DFT results

| Compound | Space group | Method | Result |
|---|---|---|---|
| Na2CeUTe4 | P2/m, No. 10 | r2SCAN+rVV10 | electron density-of-states effective mass 3.1 m₀; effective conduction band density of states (300 K) 1.4e+20 cm^-3; splitting between the lowest CB and the next like-spin CB 0.00 eV; hole eff. mass 5.5 m₀; m<sub>h</sub>* (DOS) 7.9 m₀; N<sub>v</sub> at 300 K 5.6e+20 cm^-3 |
| C<sub>15</sub>H<sub>13</sub>MnN<sub>2</sub>O<sub>4</sub> | P-1 | r2SCAN+rVV10 | electron density-of-states effective mass 14 m₀; effective conduction band density of states (300 K) 1.4e+21 cm^-3; spacing of the two lowest CBs 0.03 eV; hole eff. mass 16 m₀; m<sub>h</sub>* (DOS) 11 m₀; N<sub>v</sub> at 300 K 8.6e+20 cm^-3 |
| strontium calcium iridium oxide Sr<sub>2</sub>CaIrO<sub>6</sub> | I4/m | r2SCAN | electron density-of-states effective mass 1.7 m₀; effective conduction band density of states (300 K) 5.5e+19 cm^-3; splitting between the lowest CB and the next like-spin CB 0.37 eV; hole eff. mass 4.8 m₀; m<sub>h</sub>* (DOS) 7.5 m₀; N<sub>v</sub> at 300 K 5.1e+20 cm^-3 |
| Rb3OF | C2/c | r2SCAN+rVV10 | electron density-of-states effective mass 0.51 m₀; effective conduction band density of states (300 K) 9e+18 cm^-3; spacing of the two lowest CBs 1.38 eV; hole eff. mass 25 m₀; m<sub>h</sub>* (DOS) 16 m₀; N<sub>v</sub> at 300 K 1.5e+21 cm^-3 |
| BaHLuO<sub>2</sub> | P3<sub>2</sub>21 | r2SCAN | electron density-of-states effective mass 6.5 m₀; effective conduction band density of states (300 K) 4.1e+20 cm^-3; spacing of the two lowest CBs 0.08 eV; hole eff. mass 1.4 m₀; m<sub>h</sub>* (DOS) 2.0 m₀; N<sub>v</sub> at 300 K 7.2e+19 cm^-3 |
| NiTcO5 | C2/c | r2SCAN+U | electron density-of-states effective mass 6.0 m₀; effective conduction band density of states (300 K) 3.7e+20 cm^-3; splitting between the lowest CB and the next like-spin CB 0.51 eV; hole eff. mass 2.3 m₀; m<sub>h</sub>* (DOS) 5.1 m₀; N<sub>v</sub> at 300 K 2.9e+20 cm^-3 |
| barium yttrium gold sulfide BaYAuS<sub>3</sub> | Cmcm | r2SCAN | electron density-of-states effective mass 1.0 m₀; effective conduction band density of states (300 K) 2.6e+19 cm^-3; spacing of the two lowest CBs 0.13 eV; hole eff. mass 0.99 m₀; m<sub>h</sub>* (DOS) 1.1 m₀; N<sub>v</sub> at 300 K 2.9e+19 cm^-3 |
| GeI<sub>6</sub>Th | P-31m | r2SCAN+rVV10 | electron density-of-states effective mass 1.9 m₀; effective conduction band density of states (300 K) 6.4e+19 cm^-3; spacing of the two lowest CBs 0.29 eV; hole eff. mass 1.1 m₀; m<sub>h</sub>* (DOS) 2.3 m₀; N<sub>v</sub> at 300 K 8.5e+19 cm^-3 |